formula  case  functional  remark  oxygen-17 quadrupolar coupling C_Q [MHz]  quadrupolar asymmetry
amorphous InGaZnO4  O atom (bonded to 2 In, 1 Ga and 1 Zn; 3.69 Å from the defect) at an O vacancy (charge 0; the missing O was bonded to 1 In and 3 Ga; nearest metals Ga at 1.8 Å, Ga at 2.3 Å, Ga at 2.3 Å, In at 2.4 Å and Ga at 3.6 Å)  r²SCAN  such values missed their lab check; a learned potential made the glass; it may ionize in a larger cell  2.71  0.85